Calculated properties

r2SCAN+rVV10 and r2SCAN run on Ga2TeSeS in Cc, No. 9 finished: 46 component of the elastic stiffness tensor in Voigt notation = -2.5 GPa